Calculated properties

HSE06 hybrid DFT run on gallium nitride GaN, Mg_{Ga}, charge 0, spin 1/2, about C1 symmetry, nucleus: Ga with 4 N at 1.91 to 1.96 Å, 1.91 Å from the atom with the most spin, mean of 2 alike, the lower in isotropic coupling's size of 2 such (remark: may not be the lowest state of this charge; the cell is far too small for this state) finished: nuclear quadrupole coupling constant (NQCC) of gallium-69 = -11.5 MHz, EFG asymmetry parameter η = 0.18, net spin within the atom's Voronoi cell = -0.002 electrons, net s-electron spin within the atom's projector augmented-wave sphere = -0.002 electrons, atomic p spin population ρ_p (PAW sphere) = -0.002 electrons, d-orbital spin population in the atom's PAW sphere = 0.003 electrons